Calculated properties

CsHTe (P2₁/m) / r2SCAN+D3(BJ)-ATM / V/N: 38.7 Å³ per atom
MnPd₅ (Cmmm) / mBEEF / V/N: 14.7 Å³ per atom